First-principles data

crystal & case & functional & remark & shortest bond length Mo-F [Å] & longest bond length Mo-F [Å] & bond length Mo-O (to the surface) [Å] & height above the adsorbate-free surface's top heavy atom [Å] \\
\hline
hydroxylated (0001) surface of wurtzite ZnO with 5.6 bridging OH groups per nm² & Mo atom (bonded to 6 F, and to O of the surface) of intact adsorbed MoF6, adsorbed at an areal density of 0.92/nm² & r2SCAN+rVV10 & the slab has an unscreened polarization field; partly dissociated, with a bond stretched by over 18%; a bond of the surface opens & 1.86 & 2.18 & 1.71 & 1.7 \\